Simulation summary

The etch step (*O)3SiF + HF(g) + HF(g) → (*O)2SiF2 + *OH + HF(g) (HF breaking the Si-O back bond, with a second HF as the proton's relay) on (101̄0) α-quartz SiO₂ bearing 7.6 vicinal OH groups per nm² (1.31 nm² cell) was studied in rev-vdW-DF2//r2SCAN+rVV10 (remark: r2SCAN+rVV10 missed its lab check on barriers; a lower path may exist; the reference surface relaxed to a lower form), where its ΔE‡ relative to the adsorbed reactants equals 2.12 eV, its E(TS) − E(separated reactants) equals 0.89 eV and its activation energy of the reverse reaction starting from the adsorbed products equals 0.97 eV.
Within HSE06-D3(BJ)//r2SCAN+rVV10, the etch step (*N)2(*NH)SiCl + HF(g) → (*N)2(*NH)SiF + HCl(g) (HF replacing Cl) on β-Si3N4(0001) with 6.0 NH2 and 6.0 NH per nm² (1.50 nm² cell) (remark: r2SCAN+rVV10 missed its lab check on barriers) is found to have a ΔE‡ relative to the adsorbed reactants of 1.85 eV.